Calculated properties

* CoCuSn$_2$ (P$\bar{3}$m1): rSCAN calculated bandgap 0.00 eV
* Mn$_6$GaGe (P4/mmm), (100) plane strained biaxially by -1%: hybrid DFT (HSE06) calculated bandgap 0.00 eV
* CsRb2TcO4 (I-4): PET-OMat-S (machine-learned potential) compression modulus 27 GPa
* PbGeSi$_3$ (C2/m): DFT (PBEsol) electronic DOS in a window of about ±0.2 eV centered on the Fermi energy 0.055 states/eV per atom
* A15 Ta$_3$Sn, at p = 8 GPa: r2SCAN-L electronic DOS in a window of about ±0.2 eV centered on the Fermi energy 1.111 states/eV per atom
* tetragonal CaTiO$_3$ (I4/mcm), uniaxially strained by -2.25% along [001]: hybrid DFT (HSE06) lattice parameter a 5.400 Å, c lattice constant 7.580 Å, density 4.085 g cm⁻³, mean distance to the closest neighbouring atom 2.022 Å, shortest bond length from O to its first coordination sphere 1.895 Å, largest O–ligand distance in the first coordination shell 1.952 Å; vs lab value: unstrained CaTiO3 (perovskite, Pnma): density 3.98 g/cm³; unstrained CaTiO3 (tetragonal, I4/mcm): a = 5.498, c = 7.783 Å (high-temperature phase, between 1498 and 1634 K)
* LaCoZn (P$\bar{6}$2m): SevenNet-0 (machine-learned potential) elastic constant C$_{44}$ 19.47 GPa, Voigt-Reuss-Hill Poisson ratio ν$_{VRH}$ 0.411, longitudinal wave velocity of the polycrystalline aggregate 3.494 km s⁻¹, transverse wave speed c$_T$ in a polycrystalline solid 1.356 km s⁻¹, Debye characteristic temperature from elastic data 170.0 K
* Bi3S3O2 (I4/mmm): DFT (LDA) calculated minimum direct energy gap 0.276 eV
* BaPbRu$_2$O$_6$ (P3m1): MS-B86bl (remark: doubtful: it includes the strain energy of another functional's geometry) formation enthalpy -1.25 eV per atom
* MgAl$_2$GeO$_6$ (P$\bar{3}$m1), (0001) plane strained biaxially by -0.8%: PET-OMAD-S+D3(BJ) (machine-learned potential) volume 10.3 Å³ per atom
* Zr$_2$FeCoNi$_2$GaAl (Pmm2): SevenNet-0 (machine-learned potential) G$_{Hill}$ 26.08 GPa, modulus of elasticity (Hill average) 74.03 GPa, Voigt-Reuss-Hill Poisson ratio ν$_{VRH}$ 0.419, longitudinal wave velocity of the polycrystalline aggregate 4.996 km s⁻¹, transverse wave speed c$_T$ in a polycrystalline solid 1.863 km s⁻¹, Debye characteristic temperature from elastic data 260.5 K
* YZnPb (P6$_3$/mmc), (11$\bar{2}$0) plane strained biaxially by -2.25%: rMS-RPBEl electronic DOS in a window of about ±0.4 eV centered on the Fermi energy 0.189 states/eV per atom